Relaxed structures from a DFT study of Cu on Ga's site at the perfect basal screw dislocation in GaN (P63mc)

They can include metastable forms and reference structures, such as a clean host or a free molecule. Learned potentials proposed many of the starting structures, and made any amorphous part.

The defect in the dipole's cell (CuGa287N288, charge +1, net moment 1.3 μB), relaxed in r2SCAN:
576
Lattice="16.6421 -15.5336 1.5917 16.5744 15.5336 -1.592 0 0 12.7345" pbc="T T T"
N 23.27 7.423 -0.695
Ga 10.365 8.083 -0.628
N 12.205 7.45 -0.476
Ga 21.433 8.083 -0.517
N 21.437 10.037 -0.497
Ga 12.208 10.67 -0.49
N 21.423 4.868 -0.399
Ga 12.219 5.5 -0.416
N 17.736 7.458 -0.407
Ga 15.897 8.092 -0.399
N 15.898 10.042 -0.404
Ga 17.738 10.679 -0.398
N 15.903 4.864 -0.311
Ga 17.739 5.508 -0.319
N 17.732 12.63 -0.325
Ga 15.894 13.266 -0.303
N 12.204 2.261 -0.181
Ga 21.381 2.916 -0.207
N 17.722 2.273 -0.127
Ga 15.892 2.915 -0.14
N 15.927 -0.318 0.142
Ga 17.756 0.327 0.122
N 21.429 -0.336 0.224
Ga 12.239 0.315 0.184
N 3.86 2.273 0.206
Ga 29.732 2.915 0.179
N 17.769 -2.904 0.329
Ga 15.93 -2.269 0.303
Ga 23.231 0.346 0.322
N 25.988 2.25 0.331
N 12.245 -2.918 0.392
Ga 21.455 -2.279 0.43
N 10.428 -0.325 0.379
Ga 10.411 -2.272 0.534
N 23.296 -2.897 0.639
Ga 7.606 2.902 0.558
N 7.613 4.851 0.61
Ga 26.047 5.489 0.618
N 10.404 -5.502 0.651
Ga 23.307 -4.851 0.661
N 27.011 -5.498 0.938
Ga 6.7 -4.853 0.935
Ga 24.2 8.075 0.877
N 6.69 -2.897 0.963
Ga 24.197 2.898 1.032
N 24.22 4.846 0.98
Ga 9.443 5.489 0.965
N 9.431 7.441 0.95
Ga 27.017 -2.266 1.057
N 20.5 7.458 1.091
Ga 13.134 8.087 1.123
N 13.136 10.036 1.107
Ga 20.504 10.675 1.111
N 28.85 -2.915 1.198
Ga 4.853 -2.274 1.173
N 27.03 -0.321 1.206
N 9.393 2.246 1.244
N 13.146 4.859 1.2
Ga 20.499 5.51 1.193
N 14.974 7.453 1.193
Ga 18.661 8.094 1.177
N 18.663 10.044 1.184
Ga 14.975 10.675 1.19
Ga 6.642 0.347 1.317
N 18.66 4.871 1.28
Ga 14.982 5.503 1.268
N 14.972 12.625 1.274
Ga 18.657 13.266 1.274
N 4.837 -0.322 1.388
N 32.532 -0.317 1.448
Ga 28.843 0.32 1.403
N 20.444 2.267 1.421
Ga 13.136 2.912 1.401
Ga 1.146 0.327 1.476
N 14.968 2.27 1.468
Ga 18.633 2.921 1.451
N 14.993 -13.262 1.713
Ga 18.678 -12.613 1.747
N 18.676 -0.32 1.743
Ga 14.999 0.321 1.717
N 13.174 -0.323 1.791
Ga 20.499 0.334 1.765
N 28.806 2.264 1.762
Ga 4.793 2.925 1.837
N 18.698 -10.662 1.909
Ga 15.014 -10.03 1.914
N 15.008 -2.908 1.91
Ga 18.689 -2.269 1.916
Ga 26.98 2.911 1.927
N 13.179 -10.673 1.977
Ga 20.534 -10.022 1.998
N 15.008 -8.08 1.99
Ga 18.694 -7.44 2.008
N 18.697 -5.49 2.002
Ga 15.009 -4.859 1.995
N 20.526 -2.907 2.022
Ga 13.17 -2.273 1.957
N 24.288 -0.317 2.039
Ga 9.442 0.315 1.963
N 6.59 2.241 2.023
N 20.535 -8.073 2.096
Ga 13.168 -7.447 2.057
N 13.171 -5.498 2.075
Ga 20.537 -4.858 2.078
N 9.464 -8.093 2.228
N 9.462 -2.908 2.166
Ga 24.245 -2.259 2.24
N 26.996 4.852 2.169
Ga 6.663 5.488 2.192
Ga 24.235 -7.45 2.302
N 24.242 -5.495 2.273
Ga 9.47 -4.861 2.256
N 7.633 -5.501 2.504
Ga 26.079 -4.858 2.518
Ga 7.638 -2.26 2.545
N 23.268 7.439 2.493
N 26.07 -2.907 2.608
N 10.388 4.849 2.597
Ga 23.27 5.485 2.582
Ga 10.365 8.082 2.556
N 12.206 7.449 2.708
Ga 21.431 8.089 2.667
N 21.435 10.042 2.687
Ga 12.209 10.668 2.694
N 3.921 -2.905 2.763
Ga 29.777 -2.271 2.816
N 7.686 -0.314 2.756
Ga 26.049 0.321 2.809
N 23.191 2.236 2.786
Ga 10.378 2.906 2.834
N 21.429 4.872 2.783
Ga 12.219 5.499 2.768
N 17.737 7.458 2.777
Ga 15.897 8.091 2.785
N 15.899 10.041 2.78
Ga 17.738 10.679 2.785
N 15.903 4.864 2.874
Ga 17.74 5.509 2.865
N 17.733 12.63 2.858
Ga 15.895 13.265 2.881
N 2.075 -0.317 3.042
N 29.781 -0.322 2.977
Ga 3.9 0.337 3.028
N 12.205 2.262 3.004
Ga 15.889 2.916 3.047
Ga 21.398 2.921 2.958
Ga 31.607 0.322 3.058
N 17.717 2.273 3.066
N 17.755 -13.26 3.315
Ga 15.923 -12.618 3.32
N 15.924 -0.318 3.328
Ga 17.752 0.327 3.309
N 21.442 -0.323 3.403
Ga 12.239 0.316 3.369
N 3.86 2.273 3.388
Ga 29.745 2.914 3.362
N 15.938 -10.669 3.492
Ga 17.774 -10.025 3.506
N 17.767 -2.904 3.516
Ga 15.928 -2.269 3.488
Ga 23.249 0.35 3.482
N 26.001 2.249 3.518
N 21.464 -10.658 3.591
Ga 12.252 -10.032 3.593
N 17.772 -8.076 3.593
Ga 15.932 -7.442 3.582
N 15.933 -5.492 3.588
Ga 17.772 -4.855 3.586
N 12.246 -2.917 3.576
Ga 21.46 -2.273 3.612
N 10.428 -0.324 3.563
N 12.24 -8.082 3.655
Ga 21.465 -7.443 3.703
N 21.47 -5.491 3.686
Ga 12.244 -4.865 3.672
Ga 10.412 -2.271 3.717
Ga 7.606 2.902 3.742
Ga 10.399 -7.45 3.806
N 10.404 -5.498 3.835
Ga 23.308 -4.85 3.844
N 23.297 -2.896 3.821
N 7.613 4.852 3.794
Ga 26.053 5.493 3.802
N 23.303 -8.091 3.873
N 27.012 -5.5 4.122
Ga 6.7 -4.852 4.118
N 6.69 -2.896 4.146
Ga 9.442 5.489 4.148
N 9.431 7.442 4.134
Ga 24.202 8.085 4.062
Ga 27.02 -2.269 4.238
Ga 24.221 2.906 4.228
N 24.225 4.854 4.164
N 20.5 7.459 4.274
Ga 13.134 8.086 4.307
N 13.136 10.035 4.291
Ga 20.504 10.678 4.295
N 28.852 -2.918 4.382
Ga 4.852 -2.274 4.356
N 27.037 -0.324 4.386
N 9.392 2.246 4.428
N 13.147 4.859 4.384
Ga 20.502 5.511 4.376
N 14.974 7.453 4.377
Ga 18.661 8.094 4.362
N 18.663 10.044 4.369
Ga 14.975 10.675 4.373
Ga 6.642 0.347 4.5
N 18.665 4.871 4.462
Ga 14.983 5.503 4.452
N 14.973 12.624 4.458
Ga 18.657 13.266 4.458
N 4.836 -0.321 4.572
N 32.535 -0.318 4.632
Ga 28.849 0.318 4.584
N 20.47 2.274 4.595
Ga 13.136 2.912 4.587
Ga 18.648 2.921 4.631
Ga 1.148 0.327 4.659
N 14.969 2.27 4.656
N 15.002 -13.263 4.898
Ga 18.679 -12.612 4.93
N 18.685 -0.316 4.925
Ga 15 0.322 4.903
Ga 20.509 0.338 4.947
N 28.818 2.263 4.944
N 13.175 -0.322 4.976
Ga 4.792 2.925 5.021
N 18.699 -10.662 5.092
Ga 15.017 -10.029 5.097
N 15.009 -2.907 5.096
Ga 13.17 -2.273 5.142
Ga 18.692 -2.267 5.099
Ga 9.442 0.315 5.146
Ga 26.995 2.913 5.104
N 13.182 -10.673 5.159
Ga 20.535 -10.021 5.181
N 15.01 -8.079 5.174
Ga 13.169 -7.445 5.24
Ga 18.695 -7.438 5.192
N 18.698 -5.488 5.186
Ga 15.01 -4.858 5.179
N 20.53 -2.902 5.205
N 24.293 -0.311 5.218
N 6.59 2.241 5.207
N 20.535 -8.072 5.28
N 13.172 -5.496 5.258
Ga 20.538 -4.854 5.261
N 9.463 -2.906 5.35
N 27.003 4.854 5.35
N 9.466 -8.089 5.412
Ga 9.471 -4.857 5.44
Ga 24.248 -2.256 5.42
Ga 6.662 5.489 5.376
Ga 24.235 -7.449 5.486
N 24.242 -5.493 5.457
N 7.634 -5.494 5.689
Ga 26.079 -4.858 5.701
Ga 7.638 -2.259 5.728
N 23.269 7.445 5.676
Ga 10.365 8.084 5.74
N 26.071 -2.908 5.789
N 10.388 4.849 5.78
Ga 23.275 5.493 5.764
N 3.92 -2.903 5.948
N 7.686 -0.314 5.94
N 12.205 7.45 5.892
Ga 21.432 8.091 5.851
N 21.435 10.044 5.871
Ga 12.209 10.669 5.878
Ga 29.779 -2.273 5.999
Ga 26.056 0.325 5.98
N 23.207 2.244 5.961
Ga 10.377 2.907 6.017
N 21.434 4.877 5.966
Ga 12.219 5.5 5.952
Ga 17.743 5.508 6.049
N 17.738 7.457 5.961
Ga 15.898 8.091 5.969
N 15.899 10.041 5.964
Ga 17.738 10.68 5.969
N 17.733 12.63 6.042
Ga 21.413 2.928 6.14
N 15.907 4.864 6.058
Ga 15.894 13.265 6.066
N 2.075 -0.317 6.227
N 29.784 -0.324 6.161
Ga 3.9 0.337 6.213
Ga 31.61 0.322 6.241
N 12.203 2.262 6.188
N 17.734 2.275 6.25
Ga 15.899 2.915 6.231
N 17.759 -13.26 6.499
Ga 15.929 -12.617 6.504
N 15.931 -0.316 6.512
Ga 17.762 0.328 6.494
Ga 29.756 2.915 6.542
N 21.45 -0.317 6.586
Ga 12.239 0.316 6.553
N 3.86 2.273 6.573
N 15.941 -10.668 6.675
Ga 17.776 -10.024 6.69
N 17.771 -2.9 6.7
Ga 15.931 -2.267 6.672
N 10.428 -0.324 6.747
Ga 23.256 0.355 6.662
N 26.015 2.251 6.687
N 21.464 -10.658 6.774
Ga 12.258 -10.03 6.775
N 12.242 -8.08 6.839
N 17.773 -8.074 6.777
Ga 15.933 -7.441 6.766
N 15.935 -5.49 6.772
Ga 17.774 -4.852 6.77
N 12.245 -2.916 6.759
Ga 21.463 -2.267 6.795
Ga 21.465 -7.44 6.887
N 21.471 -5.486 6.87
Ga 12.244 -4.864 6.856
Ga 10.412 -2.27 6.901
Ga 7.605 2.903 6.926
Ga 10.401 -7.448 6.989
N 10.405 -5.496 7.018
Ga 23.309 -4.846 7.028
N 23.301 -2.888 7.005
N 7.613 4.852 6.978
Ga 26.059 5.497 6.982
N 23.303 -8.09 7.057
Ga 24.203 8.085 7.246
N 27.011 -5.497 7.307
Ga 6.7 -4.85 7.303
N 6.69 -2.894 7.33
N 24.232 4.86 7.34
Ga 9.442 5.49 7.332
N 9.43 7.443 7.318
Ga 27.019 -2.271 7.418
Ga 24.245 2.917 7.409
Ga 4.852 -2.273 7.54
N 20.501 7.46 7.458
Ga 13.134 8.088 7.491
Ga 18.661 8.095 7.545
N 13.135 10.037 7.476
Ga 20.504 10.678 7.479
N 28.852 -2.917 7.565
N 27.038 -0.326 7.561
N 9.392 2.246 7.611
N 13.147 4.859 7.567
N 18.669 4.87 7.647
Ga 14.983 5.503 7.635
Ga 20.505 5.513 7.559
N 14.974 7.453 7.56
N 18.663 10.045 7.552
Ga 14.974 10.676 7.557
N 14.971 12.625 7.642
Ga 18.657 13.266 7.642
Ga 6.642 0.348 7.684
N 4.836 -0.321 7.756
N 32.533 -0.318 7.818
Ga 1.147 0.327 7.844
Ga 28.853 0.316 7.765
N 14.969 2.27 7.835
N 20.499 2.28 7.787
Ga 13.137 2.912 7.769
Ga 18.663 2.922 7.819
N 15.01 -13.264 8.08
Ga 18.679 -12.612 8.115
N 18.697 -0.311 8.11
Ga 15.001 0.322 8.085
Ga 20.526 0.343 8.137
N 28.834 2.26 8.121
N 13.176 -0.322 8.159
Ga 4.792 2.925 8.205
N 13.186 -10.672 8.342
N 18.699 -10.662 8.276
Ga 15.02 -10.028 8.281
N 15.009 -2.907 8.278
Ga 13.171 -2.273 8.325
Ga 18.696 -2.263 8.283
Ga 9.441 0.316 8.33
Ga 27.019 2.91 8.267
Ga 20.535 -10.021 8.365
N 15.011 -8.078 8.357
Ga 13.171 -7.445 8.423
Ga 18.696 -7.437 8.376
N 13.173 -5.496 8.442
N 18.701 -5.485 8.37
Ga 15.011 -4.858 8.362
Ga 20.541 -4.849 8.446
N 20.536 -2.893 8.391
N 24.282 -0.292 8.413
N 6.59 2.241 8.391
N 20.535 -8.072 8.463
N 9.463 -2.906 8.534
N 27.008 4.85 8.527
N 9.468 -8.087 8.594
N 24.242 -5.491 8.64
Ga 9.472 -4.858 8.624
Ga 24.242 -2.247 8.608
Ga 6.662 5.489 8.559
Ga 24.235 -7.448 8.669
N 7.635 -5.494 8.873
Ga 26.078 -4.853 8.885
Ga 7.638 -2.259 8.912
Ga 23.279 5.482 8.945
N 23.269 7.441 8.858
Ga 10.364 8.085 8.923
N 26.067 -2.898 8.972
N 10.388 4.85 8.963
Ga 21.432 8.089 9.034
N 3.92 -2.903 9.132
N 7.686 -0.314 9.124
Ga 26.053 0.317 9.145
N 23.258 2.277 9.132
Ga 12.219 5.5 9.135
N 12.205 7.451 9.075
N 17.737 7.458 9.143
N 15.898 10.042 9.147
N 21.436 10.042 9.054
Ga 12.207 10.672 9.061
Ga 29.776 -2.271 9.184
Ga 10.378 2.907 9.2
N 15.905 4.865 9.24
N 21.435 4.881 9.152
Ga 17.742 5.509 9.231
Ga 15.897 8.092 9.152
Ga 17.738 10.68 9.153
N 17.732 12.63 9.226
Ga 15.894 13.266 9.249
N 29.777 -0.322 9.348
Ga 21.432 2.941 9.346
N 2.075 -0.317 9.411
Ga 3.899 0.337 9.396
Ga 31.605 0.322 9.427
N 12.204 2.262 9.37
N 17.727 2.275 9.424
Ga 15.895 2.916 9.411
N 17.757 -13.26 9.685
Ga 15.927 -12.618 9.691
N 15.931 -0.317 9.693
Ga 12.239 0.316 9.736
Ga 17.76 0.329 9.674
Ga 29.743 2.914 9.734
N 21.475 -0.298 9.777
N 26.032 2.244 9.828
N 3.86 2.273 9.757
N 15.94 -10.669 9.86
Ga 17.775 -10.025 9.874
Ga 15.933 -7.441 9.95
N 12.245 -2.917 9.943
N 17.77 -2.901 9.88
Ga 15.931 -2.268 9.855
N 10.428 -0.324 9.93
Ga 23.293 0.377 9.906
N 21.464 -10.658 9.958
Ga 12.262 -10.03 9.958
N 12.243 -8.081 10.022
N 17.773 -8.075 9.96
N 15.935 -5.491 9.955
Ga 12.244 -4.865 10.04
Ga 17.774 -4.852 9.953
Ga 21.47 -2.258 9.981
Ga 21.465 -7.442 10.07
N 21.472 -5.489 10.052
Ga 10.412 -2.271 10.085
Ga 7.606 2.902 10.109
N 23.303 -8.09 10.24
Ga 10.401 -7.451 10.173
N 10.405 -5.499 10.203
Ga 23.309 -4.847 10.211
N 23.302 -2.891 10.189
N 7.613 4.852 10.161
Ga 26.054 5.478 10.157
Ga 24.202 8.078 10.43
N 27.01 -5.496 10.489
Ga 6.7 -4.852 10.487
N 6.69 -2.896 10.514
N 24.228 4.847 10.513
Ga 9.442 5.49 10.515
N 9.431 7.443 10.501
Ga 27.013 -2.261 10.604
N 20.499 7.459 10.641
N 28.846 -2.911 10.749
Ga 4.853 -2.274 10.724
Cu 24.277 2.854 10.668
Ga 20.501 5.512 10.745
N 14.973 7.454 10.743
Ga 13.134 8.088 10.674
Ga 18.66 8.094 10.729
N 13.135 10.038 10.658
N 18.663 10.044 10.736
Ga 14.974 10.676 10.74
Ga 20.504 10.675 10.663
N 27.02 -0.307 10.752
N 9.392 2.246 10.794
N 13.146 4.859 10.75
N 18.663 4.872 10.829
Ga 14.982 5.504 10.818
N 14.97 12.626 10.825
Ga 18.657 13.266 10.825
N 4.836 -0.321 10.939
Ga 6.642 0.347 10.868
N 32.532 -0.317 11.001
Ga 1.146 0.327 11.028
Ga 28.838 0.323 10.952
N 14.968 2.27 11.016
N 20.469 2.276 10.953
Ga 13.136 2.912 10.952
Ga 18.647 2.922 10.994
N 15 -13.263 11.268
Ga 18.678 -12.613 11.299
N 13.175 -0.323 11.342
N 18.689 -0.315 11.29
Ga 15 0.321 11.267
Ga 20.514 0.341 11.316
N 28.79 2.268 11.308
Ga 4.793 2.925 11.389
N 13.182 -10.674 11.528
N 18.698 -10.662 11.46
Ga 15.018 -10.03 11.466
Ga 20.534 -10.022 11.548
N 15.01 -8.08 11.541
Ga 15.01 -4.858 11.546
N 15.009 -2.908 11.461
Ga 13.171 -2.273 11.508
Ga 18.694 -2.266 11.465
Ga 9.442 0.316 11.514
Ga 26.954 2.921 11.473
N 20.535 -8.073 11.646
Ga 13.17 -7.446 11.608
Ga 18.695 -7.439 11.559
N 13.172 -5.497 11.626
N 18.699 -5.488 11.553
Ga 20.539 -4.855 11.626
N 20.532 -2.902 11.566
N 24.285 -0.313 11.607
N 6.59 2.241 11.574
N 9.462 -2.908 11.717
N 26.995 4.854 11.718
Ga 6.663 5.488 11.743
N 9.466 -8.097 11.777
N 24.242 -5.492 11.824
Ga 9.471 -4.86 11.808
Ga 24.244 -2.258 11.795
Ga 24.235 -7.448 11.853
N 7.634 -5.499 12.057
Ga 26.079 -4.855 12.069
Ga 7.638 -2.259 12.096
N 10.388 4.849 12.147
Ga 23.268 5.455 12.125
N 26.07 -2.902 12.158
N 3.921 -2.905 12.315
N 7.686 -0.314 12.308
Ga 29.774 -2.269 12.367
Ga 26.04 0.326 12.365
N 23.132 2.202 12.381
Ga 10.378 2.906 12.384
N 29.775 -0.318 12.528
N 2.075 -0.317 12.594
Ga 3.9 0.337 12.58
Ga 31.603 0.323 12.609
N 17.756 -13.26 12.868
Ga 15.924 -12.618 12.875
N 15.939 -10.669 13.045
N 21.464 -10.658 13.142
Ga 12.253 -10.033 13.143
Ga 17.774 -10.025 13.057
N 17.772 -8.076 13.143
Ga 15.932 -7.442 13.134
N 15.934 -5.492 13.139
Ga 17.773 -4.855 13.136
N 12.241 -8.083 13.206
N 21.469 -5.49 13.235
Ga 12.243 -4.867 13.223
Ga 21.464 -7.443 13.253
N 23.303 -8.091 13.423
Ga 10.398 -7.455 13.357
